Calculated properties

Calculations on a silicon vacancy defect paired with boron replacing silicon in 3C-SiC (3C polytype, charge -1, spin 1, about Cs symmetry, nucleus: C with 1 B at 1.66 Å and 2 Si at 1.88 Å, 3.58 Å from the atom with the most spin) with PBEsol on HSE06 geometries (remark: the ground state is unsure; may be spin-contaminated) yield an isotropic ¹³C hyperfine coupling a of -8.16 MHz, an axial ¹³C hyperfine coupling b (A∥ = a + 2b) of -7.69 MHz and a net spin on the atom (in its Voronoi cell) of -0.174 electrons.
Calculations on a beryllium-vacancy complex in C in Fd-3m (charge -2, spin 1, about C3v symmetry, nucleus: C with 4 C at 1.51 to 1.55 Å, 1.51 Å from the atom with the most spin, mean of 6 alike) with PBEsol on HSE06 geometries yield an isotropic ¹³C hyperfine coupling a of -4.76 MHz, an axial ¹³C hyperfine coupling b (A∥ = a + 2b) of 1.00 MHz and a net spin on the atom (in its Voronoi cell) of 0.008 electrons.